Computed values

Task: estimate the r2SCAN meta-GGA result for Ni8PdP2 (space group P-1).
Answer: plasma frequency 2.82 eV, rms Fermi velocity 1.98 ×10⁵ m/s, resistivity times mean free path 13.5 ×10⁻¹⁶ Ω m², lowest plasma frequency 2.43 eV, highest plasma frequency 3.06 eV and resistivity times mean free path along best axis 11.4 ×10⁻¹⁶ Ω m²

Q: What does r2SCAN meta-GGA give for Ti2V (space group Cmmm)?
A: The field gradient Vzz (V) is -0.96 ×10²¹ V/m², the field gradient's asymmetry (V) is 0.11, the quadrupole coupling size (V) is 1.21 MHz and the highest NQR line (V) is 0.258 MHz.

Task: estimate the HSE06 hybrid DFT result for Fe2RaS4 (space group I4/m).
Answer: computed least direct gap 2.70 eV and computed band gap with spin-orbit coupling 2.39 eV

Q: What does r2SCAN+rVV10 give for GaInSr2N (space group P21/m)?
A: The electrons per atom (filled shells, In 5s) is 1.4, the band centre from the Fermi level (filled shells, In 5s) is -4.95 eV, the electrons per atom (filled shells, In 5p) is 2.6, the band centre from the Fermi level (filled shells, In 5p) is -1.33 eV, the electrons per atom (filled shells, Ga 4s) is 1.1 and the band centre from the Fermi level (filled shells, Ga 4s) is -6.48 eV.

Task: estimate the r2SCAN shifted to the HSE06 gap result for PdBiSbO6 (space group P-31c).
Answer: refractive index at 589 nm (across c) 2.81 and refractive index at 589 nm (along c) 2.73

Q: What does r2SCAN+U give for Ba2FeSbO6 (space group Fm-3m)?
A: The mean Bader charge (Ba) is 1.58 e, the mean Bader charge (Fe) is 1.96 e, the mean Bader charge (Sb) is 3.00 e and the mean Bader charge (O) is -1.35 e.

Q: What does r2SCAN+U give for Mn3F10 (space group P-1)?
A: The net moment is 0.0 μB per atom.

Q: What does r2SCAN+rVV10 give for La6SbAs5 (space group C2/m)?
A: The wavelength (dip in reflectance) is 520 nm and the reflectance (dip in reflectance) is 31 %.

Task: estimate the r2SCAN+U result for AlCu2YSr2O7 (space group Ima2).
Answer: volume 13 Å³ per atom

Q: What does r2SCAN meta-GGA give for Fe3W4N8 (space group C2/m)?
A: The mean Bader basin volume (Fe) is 8.6 Å³, the mean Bader basin volume (W) is 10.5 Å³ and the mean Bader basin volume (N) is 10.7 Å³.

Task: estimate the r2SCAN meta-GGA result for NpPd3K2S6 (space group Fmmm).
Answer: electrons per atom (filled shells, K 3p) 6.0, band centre from the valence band top (filled shells, K 3p) -13.49 eV, electrons per atom (filled shells, Pd 4d) 8.8, band centre from the valence band top (filled shells, Pd 4d) -2.57 eV, electrons per atom (filled shells, Np 6d) 2.5 and electrons per atom (filled shells, Np 5f) 3.9

Q: What does r2SCAN meta-GGA give for KBrO2F2 (space group Cmcm)?
A: The nearest neighbours (Br–O) is 1.61 Å, the nearest neighbours (Br–F) is 1.99 Å and the nearest neighbours (K–F) is 2.61 Å.

Q: What does r2SCAN meta-GGA give for Ga2PtNi3 (space group Cmmm)?
A: The resistivity times mean free path along worst axis is 18.0 ×10⁻¹⁶ Ω m².

Task: estimate the r2SCAN meta-GGA result for Mn2RhPt9 (space group P4/mmm).
Answer: field gradient Vzz (Mn) 0.00 ×10²¹ V/m², field gradient Vzz (Rh) -2.19 ×10²¹ V/m² and field gradient's asymmetry (Rh) 0.00

Q: What does HSE06 hybrid DFT give for Ni15Co4Ge (space group P4/mmm)?
A: The computed band gap is 0.0 eV.

Q: What does r2SCAN meta-GGA give for AgNiTi4 (space group P4/mmm)?
A: The energy of formation is -0.2 eV per atom.